DFT results

the CuSc3(001) surface (Pnma) (film thickness 9.0 Å) was studied in r2SCAN, where its mean nearest-neighbour distance equals 2.618 Å, its film thickness t from the outermost nuclear positions equals 8.441 Å and its shortest nearest-neighbor distance equals 2.535 Å.